First-principles data

near-interface C interstitial in the nitrided SiO2/4H-SiC(11-20) stack (0.9 Å into the 4H-SiC from interface 2, bonded to 1 C + 2 Si at charge +2, bonded to 4 Si at charge -2) was studied in TASK (remark: one site in one model; shallow levels aren't counted; the defect moves or rebonds away from this site), where its trap charge state in equilibrium with EF at Ev of 4H-SiC equals 1 e and its most stable charge state when EF lies at the CBM of 4H-SiC equals -2 e.